Computed values

With r2SCAN meta-GGA, we obtain for a Zr2Ti2GeSi(101) slab (space group P4mm, No. 99) (Ti termination above GeSi, Ti and Zr and, on the other side, Zr termination above Zr and Ti) a mean specific surface energy of 2.31 J m⁻² and a mean tensile surface stress averaged over in-plane directions of 1.1 N/m.
Calculations on a Pt2PdAl(010) slab (space group Fmmm, No. 69) (Pd2Al2 termination above Pt and, on the other side, Pt termination above 2 Pt) with r2SCAN meta-GGA yield a mean specific surface energy of 1.93 J m⁻² and a mean tensile surface stress averaged over in-plane directions of 2.1 N/m.
With r2SCAN meta-GGA, we obtain for the (100) surface of Sn3Ge (space group P-4m2) (ending in 2 Sn over SnGe and, on the other side, ending in SnGe over 2 Sn) a mean specific surface energy of 0.79 J m⁻² and a mean tensile surface stress averaged over in-plane directions of 0.0 N/m.
With r2SCAN meta-GGA, we obtain for a Ca2Pt4P3(101) slab (space group I-4m2, No. 119) (a half layer of Ca termination above Pt, Ca and P and, on the other side, a half layer of Ca termination above Pt) a mean specific surface energy of 1.26 J m⁻² and a mean tensile surface stress averaged over in-plane directions of 0.8 N/m.
Calculations on an Y3C4(101) slab (space group P4/mnc, No. 128) (YC termination above C (out of YC), C and YC and, on the other side, Y (out of YC) termination above C) with r2SCAN meta-GGA yield a mean specific surface energy of 1.42 J m⁻² and a mean tensile surface stress averaged over in-plane directions of 0.6 N/m.
Calculations on a Ti2CN(001) slab (space group P4/mmm, No. 123) (TiN termination above TiC and, on the other side, TiC termination above TiN) with r2SCAN meta-GGA yield a mean specific surface energy of 1.58 J m⁻² and a mean tensile surface stress averaged over in-plane directions of 3.4 N/m.
Calculations on a SrAu3Ge(100) slab (space group P4/nmm, No. 129) (SrAuGe termination above 2 Au and, on the other side, 2 Au termination above SrAuGe) with r2SCAN meta-GGA yield a mean specific surface energy of 0.72 J m⁻² and a mean tensile surface stress averaged over in-plane directions of 0.9 N/m.
Calculations on the (110) surface of La3In4Ge (space group I4/mcm) (ending in 2 In over La and, on the other side, ending in La2In4 over 2 In) with r2SCAN meta-GGA yield a mean specific surface energy of 0.95 J m⁻² and a mean tensile surface stress averaged over in-plane directions of 1.6 N/m.
With r2SCAN meta-GGA, we obtain for the (111) surface of Mn2FeSi (space group F-43m) (ending in Mn over Si and, on the other side, ending in Mn over Fe) a mean specific surface energy of 2.29 J m⁻² and a mean tensile surface stress averaged over in-plane directions of 1.2 N/m.
With r2SCAN meta-GGA, we obtain for a Ca4Hf4O11(010) slab (space group Pm, No. 6) (Ca2O termination above 2 O and, on the other side, 2 O termination above 2 Hf, 2 O and Ca2O2) a mean specific surface energy of 1.14 J m⁻², a filled surface-state level above E_v of 0.29 eV and a mean tensile surface stress averaged over in-plane directions of 1.0 N/m.
With r2SCAN meta-GGA, we obtain for a Sr3CuIrO6(110) slab (space group C2/c, No. 15) (O termination above Sr and, on the other side, SrO termination above O) a mean specific surface energy of 1.14 J m⁻² and a mean tensile surface stress averaged over in-plane directions of 0.3 N/m.
Calculations on a Mg2CdSe3(33-1) slab (space group Cc, No. 9) (Mg2CdSe3 termination above Mg2CdSe3) with r2SCAN+rVV10 yield a mean specific surface energy of 0.58 J m⁻² and a mean tensile surface stress averaged over in-plane directions of 0.1 N/m.